tetragonal Gd$_{2}$Sc$_{2}$Si$_{2}$C in I4/mmm was studied in r2SCAN meta-GGA, where its avg. Bader vol. (Gd) equals 19.6 Å³, its avg. Bader vol. (Sc) equals 10.6 Å³, its avg. Bader vol. (Si) equals 35.1 Å³ and its avg. Bader vol. (C) equals 15.8 Å³.
keutschite (AgCu$_{2}$AsS$_{4}$) was studied in r2SCAN meta-GGA, where its avg. Bader vol. (Ag) equals 20.8 Å³, its avg. Bader vol. (Cu) equals 13.7 Å³, its avg. Bader vol. (As) equals 15.4 Å³ and its avg. Bader vol. (S) equals 23.0 Å³.
Within r2SCAN meta-GGA, monoclinic PdCu$_{2}$Au$_{2}$Zn$_{2}$ in C2/m is found to have an avg. Bader vol. (Pd) of 16.7 Å³, an avg. Bader vol. (Cu) of 11.8 Å³, an avg. Bader vol. (Au) of 18.4 Å³ and an avg. Bader vol. (Zn) of 11.8 Å³.
Tl5AuCl8 in I-4 was studied in r2SCAN+rVV10, where its avg. Bader vol. (Tl) equals 30.9 Å³, its avg. Bader vol. (Au) equals 21.3 Å³ and its avg. Bader vol. (Cl) equals 28.4 Å³.
CaNi4Al8 in I4/mmm was studied in r2SCAN meta-GGA, where its avg. Bader vol. (Ca) equals 12.4 Å³, its avg. Bader vol. (Ni) equals 20.6 Å³ and its avg. Bader vol. (Al) equals 11.3 Å³.
Within r2SCAN meta-GGA, tetragonal Y$_{2}$MgZn$_{4}$Al$_{3}$ in P$\bar{4}$m2 is found to have an avg. Bader vol. (Y) of 17.3 Å³, an avg. Bader vol. (Mg) of 6.5 Å³, an avg. Bader vol. (Zn) of 25.4 Å³ and an avg. Bader vol. (Al) of 15.5 Å³.
Within r2SCAN meta-GGA, monoclinic Y$_{8}$P$_{4}$Se$_{3}$ in C2/m is found to have an avg. Bader vol. (Y) of 18.3 Å³, an avg. Bader vol. (P) of 31.7 Å³ and an avg. Bader vol. (Se) of 31.5 Å³.
Y3Si2S8At in C2/c was studied in r2SCAN meta-GGA, where its avg. Bader vol. (Y) equals 15.2 Å³, its avg. Bader vol. (Si) equals 5.2 Å³, its avg. Bader vol. (S) equals 27.3 Å³ and its avg. Bader vol. (At) equals 45.1 Å³.